Calculated properties

Formula	Space group	Case	measured	Functional	Remark	Result
Ti3AlC2	P63/mmc, hexagonal	p-type transport	-	HSE06+SOC	-	absolute Seebeck coefficient S(T = 300 K) at doping level N = 1e+20 cm⁻³ 9 uV/K
Zr3Au2Al4	C2/m, monoclinic	Au-197 Mossbauer data	-	r2SCAN meta-GGA	-	quadrupole splitting (QS) at the Au site 1.33 mm/s; principal component of the electric field gradient at the gold site 12.6 ×10²¹ V/m²; η of the EFG at Au 0.06
LaCo5Ga7	Imm2	-	-	r²SCAN+SOC	-	magneto-crystalline anisotropy energy density K_MCA 0.25 MJ/m³; magnetocrystalline anisotropy (MCA) 0.059 meV per magnetic atom; anisotropy field 1.3 T; magnetic hardness parameter κ 1.20; upper limit of the energy product 43 kJ/m³
F-43m GaSb(100) on I-42d CuInTe2(001), fit 2	-	-	-	r²SCAN+rVV10	-	interfacial separation energy per unit area 1.41 J/m^2; interface dipole barrier 0.14 eV
CdSb	Pbca, orthorhombic	-	formation enthalpy -14.4 kJ/mol (298 K)	revTPSS	-	E_form 0.01 eV/atom
Ag2Hg2I3	C2/m, monoclinic	-	-	r²SCAN+rVV10	-	principal component of the electric field gradient at the mercury site 15.8 ×10²¹ V/m²; η of the EFG at Hg 0.09; magnitude of e²qQ/h at the Hg site 148 MHz; highest nuclear quadrupole resonance frequency of mercury 74.2 MHz
ScCoNiSi2	I-4m2	-	-	r²SCAN+SOC	-	orbital moment of Sc for c-axis magnetisation 0.005 μ_B; orbital moment of Co for c-axis magnetisation 0.035 μ_B; orbital contribution to the Sc magnetic moment with spins oriented along the a axis 0.005 μ_B; orbital contribution to the Co magnetic moment with spins oriented along the a axis 0.028 μ_B
Sr5TaN4F2	Amm2	-	-	r2SCAN meta-GGA	-	total magnetic moment per atom 0.00 μB per atom
Sm2Zn(SO4)2(TeO3)2	P-1	at 300 K	-	r2SCAN meta-GGA	-	frequency at 90% cumulative lattice thermal conductivity for 100 nm grains 182 cm^-1
amorphous Ni55Ta20Si15Al10	-	-	-	r2SCAN meta-GGA	a learned potential made the glass; the density missed its lab check	mean coordination by solid-angle shells 12.137; mean bond length by solid-angle shells 2.64 Å
Ba5Zn4	C2/m, monoclinic	-	-	r2SCAN meta-GGA	-	total magnetic moment per atom 0.00 μB per atom
Ba6Hf5S16	I4/mmm, tetragonal	electron transport	-	HSE06+SOC	-	maximum PF/τ at 300 K 4.1 ×10¹⁰ W/(m K² s); maximum PF/τ at 600 K 14 ×10¹⁰ W/(m K² s); maximum PF/τ at 900 K 28 ×10¹⁰ W/(m K² s)
TlMnIO6	P312, trigonal	-	-	r²SCAN+SOC	-	mL(Mn) with the spin axis along [0.05 0 1] -0.015 μ_B; mL(Mn) with the spin axis along [1 0 −0.03] -0.015 μ_B
MgCr2O2(PO4)2	P1, triclinic	-	-	r²SCAN+U shifted to the HSE06 gap	-	direct contribution to the absorption coefficient at 589 nm 9.9 per μm; ideal PCE at 0.5 μm absorber thickness (direct transitions only) 33.3 %
Na4Li5(BO3)3	C2/c, monoclinic	at 300 K	-	r2SCAN meta-GGA	-	c-axis phonon thermal conductivity kph 1.8 W/(m·K)
Sc5Co2Ag	I4/mcm, tetragonal	-	-	r2SCAN meta-GGA	-	Curie transition temperature 67 K; mean-field estimate of the ordering temperature 88 K; ΘCW 88 K; magnon bandwidth W 126 meV
K2UO4	I4/mmm, tetragonal	Co on the U site	-	r²SCAN with HSE06 band edges	-	classical barrier for electron capture by multiphonon emission at a center of charge -1 0.51 eV
SiO2(110) [I-42d]/hexagonal ZnS(0001)A [4H polytype]	-	-	-	r²SCAN+rVV10	-	work of separation (WoS) 0.84 J/m^2; potential step due to the interface dipole 0.74 eV
Er on AlGaN2(0001)	-	-	-	r2SCAN meta-GGA	-	interfacial energy -1.99 J/m^2
NaFeAuI5	C2/c, monoclinic	-	-	r²SCAN+SOC	-	mL(Fe) with the spin axis along [1 0 0.70] 0.115 μ_B
U(BH4)3	Fm-3c, cubic	-	-	r2SCAN meta-GGA	-	principal component of the electric field gradient at the uranium site 0.00 ×10²¹ V/m²
Rb4CuSi2O7	P-1, triclinic	at 300 K	-	r2SCAN meta-GGA	-	a-axis lattice thermal conductivity of a single 100 nm grain 0.95 W/(m·K); phonon thermal conductivity in the c direction inside one 100 nm grain 0.84 W/(m·K)
Ca2Au6Ga	P-3m1, trigonal	-	-	r2SCAN meta-GGA	-	magnitude of e²qQ/h at the Au site 151 MHz; highest nuclear quadrupole resonance frequency of gold 78.1 MHz
RbTiTe2	C2/c, monoclinic	-	-	r²SCAN+rVV10 shifted to the HSE06 gap	-	photon energy hν at the 10 per micron onset of direct absorption 2.87 eV
BaSF	C2/m, monoclinic	O on the F site, in the growth that favours it most	-	r²SCAN with HSE06 band edges	further charges may be stable	formation energy for EF in the middle of the band gap 0.90 eV
amorphous Al0.8Nb0.2O1.7/4H-SiC insulator-semiconductor interface	-	-	-	r²SCAN with hybrid band edges	a learned potential made the glass; this method failed a lab check: barrier for electrons	conduction-edge offset (Al0.8Nb0.2O1.7 relative to 4H-SiC) 0.542 eV
NbMoIr2	P4/mmm, tetragonal	-	-	r2SCAN meta-GGA	-	magnitude of e²qQ/h at the Ir site 64.6 MHz; highest nuclear quadrupole resonance frequency of iridium 34.4 MHz
TaFeGe	Pnma, orthorhombic	-	-	r2SCAN meta-GGA	-	Néel point 561 K; maximum magnon velocity v_max 30 km s⁻¹
ZnInAlTeSe3	P1, triclinic	-	-	r²SCAN+rVV10	-	root-mean-square displacement of aluminum atoms along a at 298 K 0.105 Å; root-mean-square displacement of aluminum atoms along b at 298 K 0.106 Å; rms displacement of Al along c at 298 K 0.105 Å; root-mean-square displacement of tellurium atoms along a at 298 K 0.104 Å; root-mean-square displacement of tellurium atoms along b at 298 K 0.106 Å; rms displacement of Te along c at 298 K 0.109 Å
Co(0001) on a LiTaO3(11−20) substrate	-	-	-	r²SCAN+rVV10 with HSE06 band edges	-	n-type Schottky barrier height 1.50 eV
Ca2AuZn	Amm2, orthorhombic	-	-	r2SCAN meta-GGA	-	principal component of the electric field gradient at the gold site 17.1 ×10²¹ V/m²; η of the EFG at Au 0.66; magnitude of e²qQ/h at the Au site 226 MHz; highest nuclear quadrupole resonance frequency of gold 121 MHz
Li3Sb	Fm-3m, cubic	-	-	r2SCAN meta-GGA	-	polaron mass for holes 0.43 m0